DFT results

Calculations on the (10-10) surface plane of CaAl2Ge2O8 (space group P-3, trigonal) (a half layer of CaO2 termination above AlGeO) with r2SCAN meta-GGA yield a surface relaxation Δz of the outer Ca atoms (relative to the slab center, outward positive) of -0.29 angstrom.
With r2SCAN meta-GGA, we obtain for the (01-12) surface plane of KAuF6 (space group R-3m, rhombohedral) (F termination above 2 F) a surface relaxation Δz of the outer F atoms (relative to the slab center, outward positive) of -0.02 angstrom.
Calculations on the (100) surface plane of B2 CoSi (a half layer of Si termination above Co) with r2SCAN meta-GGA yield a surface relaxation Δz of the outer Si atoms (relative to the slab center, outward positive) of -0.25 angstrom.
With r²SCAN+rVV10, we obtain for the (001) surface plane of SrZrSe3 (space group Pnma, orthorhombic) (Se termination above Sr) a surface relaxation Δz of the outer Se atoms (relative to the slab center, outward positive) of -0.03 angstrom.
With r2SCAN meta-GGA, we obtain for the (001) surface plane of HfSiS (space group P4/nmm, tetragonal) (S termination above Hf) a surface relaxation Δz of the outer S atoms (relative to the slab center, outward positive) of 0.08 angstrom.
With r²SCAN+rVV10, we obtain for the (010) surface plane of SbN2F5 (space group Immm, orthorhombic) (2 F termination above N) a surface relaxation Δz of the outer F atoms (relative to the slab center, outward positive) of -0.03 angstrom.
Calculations on the (10-11) surface plane of ordered Ga0.25Al1.75O3 (space group R-3, rhombohedral) (4 O termination above GaAl3) with r2SCAN meta-GGA yield a surface relaxation Δz of the outer O atoms (relative to the slab center, outward positive) of -0.04 angstrom.
With r2SCAN meta-GGA, we obtain for the (010) surface plane of Na2H4Te2O7 (space group P-1, triclinic) (H termination above H, O, HO and H) a surface relaxation Δz of the outer H atoms (relative to the slab center, outward positive) of 0.23 angstrom.